First-principles data

DFT-PBE predicts that tetragonal O6 Sb1 Sn2 Ta1 in I4/m has a crystal density of 7.206 g/cm3, a mean nearest-neighbour distance of 2.147 Å, a unit-cell parameter a of 5.870 Å, a c lattice constant of 8.509 Å and an avg. NN distance at the Sn site (4 neighbors) of 2.585 Å.

PET-OMAD-S (machine-learned potential) predicts that HfZrO4 in Pc (-2.4% biaxial strain in the (001) plane, other dimensions held) (remark: without LO-TO splitting) has a highest Γ-point phonon frequency of 749 cm^-1.

LDA (VWN) predicts that trigonal Te (uniaxial [11̄00] strain of -1%) has a calculated electronic band gap of 0.0 eV. When unstrained Te (hexagonal, P3121) is measured, the band gap is 0.33 eV.

HSE06@PBE predicts that orthorhombic H4 Li3 Na1 in Pmmm ((100) in-plane biaxial strain of +1.5%) has a calculated lowest direct bandgap of 4.495 eV.

DFT-PBEsol predicts that monoclinic Hf1 O8 Ti1 Zr2 in Pm has a unit-cell parameter a of 5.335 Å, a b of 3.408 Å, a c lattice constant of 7.579 Å, a crystal density of 6.679 g/cm3, a mean nearest-neighbour distance of 2.021 Å and a lattice angle β of the conventional cell of 104.4 deg.

DFT-PBEsol gives Mg2SnSiN4 in I-4 (+1.5% biaxial strain in the (001) plane) a unit-cell parameter a of 4.782 Å, a c lattice constant of 8.604 Å, a crystal density of 4.244 g/cm3, a mean nearest-neighbour distance of 1.890 Å, a minimum distance from Si to its nearest neighbors of 1.768 Å and a longest Si bond length in the first coordination shell of 1.768 Å.

DFT-PBE gives a nanosheet of S2 Se2 V1 W1 (with the lattice vectors of NbWS₂Se₂) a N(E) within ~0.2 eV of EF of 0.539 states/eV per atom.

DFT-PBEsol predicts that NiAs-type CrTe ((112̄0) in-plane biaxial strain of -2.4%) has a N(E) within ~0.2 eV of EF of 0.696 states/eV per atom, a spin polarisation near the Fermi level of 36.41 %, a largest on-site spin moment of 2.855 μB, an energy difference ΔE with respect to the unstrained lattice of 6.290 meV/atom and a mean biaxial stress (tension positive) of -2.118 GPa. As measured, unstrained CrTe (NiAs type, P63/mmc) has an ordered moment of 2.45 μB (for Cr).

DFT (r2SCAN) gives trigonal Al2 C4 Mo3 Ti3 in P3m1 (5 GPa) a (V − V0)/V0 of -2.312 %.

rev-vdW-DF2 gives trigonal As1 B3 Ga3 N5 in P3m1 a unit-cell parameter a of 2.814 Å, a c lattice constant of 17.75 Å, a crystal density of 5.273 g/cm3 and a mean nearest-neighbour distance of 1.750 Å.

PBE+D3(BJ) gives trigonal S3 Se1 Zr2 in P3m1 a unit-cell parameter a of 3.654 Å, a c lattice constant of 11.57 Å, a crystal density of 4.439 g/cm3 and a mean nearest-neighbour distance of 2.574 Å.

DFT-PBEsol gives PdNiSn8 in C222 a crystal density of 8.090 g/cm3, a mean nearest-neighbour distance of 2.705 Å, a unit-cell parameter a of 6.336 Å, a b of 11.41 Å, a c lattice constant of 6.328 Å and an avg. NN distance at the Ni site (8 neighbors) of 2.698 Å.

DFT-PBE gives rhombohedral Ni3 Pb1 S2 Sn1 in R3̄m a N(E) within ~0.2 eV of EF of 0.530 states/eV per atom, a Hill shear modulus of 27.11 GPa, a polycrystalline Young's modulus (Hill) of 70.82 GPa, an elastic tensor component C11 of 96.23 GPa, an elastic tensor component C12 of 51.50 GPa and an elastic tensor component C13 of 45.03 GPa.

MACE-MPA-0 (machine-learned potential) gives Ba3HfNb2O9 in P4/mmm (remark: without LO-TO splitting) a highest Γ-point phonon frequency of 646 cm^-1.

DFT (LDA) predicts that trigonal O2 Sn1 Zn1 in P3m1 (12 GPa) has an average volume per atom of 13 Å3/atom.

DFT (LDA) predicts that trigonal As2 Cl2 Sb1 V1 in P3m1 (with the lattice vectors of SbNbAs₂Cl₂) has a net magnetic moment μ of 0.1 μB per atom.